Simulation summary

Within ωB97X-D3(BJ), gaseous GeH2MeCl (name: chloro(methyl)germane) is found to have a Hirshfeld atomic charge of Ge of 0.35 e, a Hirshfeld charge q per single-atom H ligand on the central Ge of -0.05 e, a Hirshfeld partial charge on the methyl (Me) ligand of -0.05 e and a Hirshfeld atomic charge of Cl of -0.20 e.
gaseous GeF(OH)2 (name: fluorodihydroxogermanium) was studied in ωB97X-D3(BJ), where its Hirshfeld atomic charge of Ge equals 0.52 e, its Hirshfeld atomic charge of F equals -0.26 e, its net charge of each hydroxo group from Hirshfeld population analysis equals -0.13 e, its unpaired spin population on germanium from Hirshfeld analysis equals 0.64, its unpaired spin population on fluorine from Hirshfeld analysis equals 0.09 and its Hirshfeld spin population per hydroxo ligand equals 0.14.
Within ωB97X-D3(BJ), gaseous GeMeCl3 (name: trichloro(methyl)germane) is found to have a Hirshfeld atomic charge of Ge of 0.43 e, a Hirshfeld partial charge on the methyl (Me) ligand of 0.00 e and a charge on each chlorine atom by Hirshfeld partitioning of -0.14 e.
gaseous GeHFCl⁻ (singlet, anion of: chlorofluorogermyl radical) was studied in ωB97X-D3(BJ), where its Hirshfeld atomic charge of Ge equals -0.06 e, its Hirshfeld atomic charge of H equals -0.17 e, its Hirshfeld atomic charge of F equals -0.36 e and its Hirshfeld atomic charge of Cl equals -0.41 e.
Within ωB97X-D3(BJ), gaseous GeMe(NH2)2⁺ (singlet, cation of: diamido(methyl)germanium) is found to have a Hirshfeld atomic charge of Ge of 0.72 e, a Hirshfeld partial charge on the methyl (Me) ligand of 0.13 e and a Hirshfeld charge on each NH2 ligand of 0.08 e.
Within ωB97X-D3(BJ), gaseous GeMe3(iPr) (name: isopropyltrimethylgermane) is found to have a Hirshfeld atomic charge of Ge of 0.39 e, a Hirshfeld charge q(CH3) of each methyl ligand of -0.10 e and an isopropyl Hirshfeld charge of -0.09 e.
Within ωB97X-D3(BJ), gaseous GeMe3(SiCl3) (name: trimethyl(trichlorosilyl)germane) is found to have a Hirshfeld atomic charge of Ge of 0.30 e, a Hirshfeld charge q(CH3) of each methyl ligand of -0.07 e and a Hirshfeld charge on the trichlorosilyl ligand of -0.11 e.
gaseous Ge(NMe2) (name: (dimethylamido)germanium) was studied in ωB97X-D3(BJ), where its Hirshfeld atomic charge of Ge equals 0.10 e, its q_Hirshfeld(NMe2) equals -0.10 e, its unpaired spin population on germanium from Hirshfeld analysis equals 0.89 and its Hirshfeld α − β electron population of the N(CH₃)₂ fragment equals 0.11.
Within ωB97X-D3(BJ), gaseous GeMe3(OH) (name: hydroxytrimethylgermane) is found to have a Hirshfeld atomic charge of Ge of 0.46 e, a min. Hirshfeld charge per Me ligand of -0.09 e, a most positive net charge on a single CH3 ligand from Hirshfeld population analysis of -0.07 e and a Hirshfeld (stockholder) charge of coordinated OH of -0.21 e.
gaseous GeBr2I2⁺ (doublet, cation of: dibromodiiodogermane) was studied in ωB97X-D3(BJ), where its Hirshfeld atomic charge of Ge equals 0.33 e, its charge on each bromine atom by Hirshfeld partitioning equals 0.06 e, its charge on each iodine atom by Hirshfeld partitioning equals 0.28 e, its unpaired spin population on germanium from Hirshfeld analysis equals 0.01, its Hirshfeld spin population per Br atom equals 0.00 and its Hirshfeld spin population per I atom equals 0.50.
gaseous GeOF⁻ (singlet, anion of: fluorooxogermanium) was studied in ωB97X-D3(BJ), where its Hirshfeld atomic charge of Ge equals 0.00 e, its Hirshfeld atomic charge of O equals -0.61 e and its Hirshfeld atomic charge of F equals -0.39 e.